## amorphous InGaZnO4 of low density (5.53 g/cm³), In atom (bonded to 5 O; to 6 O without the defect; 2.23 Å from the defect) at an O vacancy (charge +2; the missing O was bonded to 1 In and 3 Zn; nearest metals Zn at 2.1 Å, In at 2.2 Å, Zn at 2.7 Å, Zn at 2.8 Å and Ga at 3.3 Å)
r2SCAN results
remark: such values missed their lab check, which had only other elements; a learned potential made the glass
indium-115 quadrupolar coupling C_Q: -228 MHz
quadrupolar asymmetry parameter η_Q: 0.14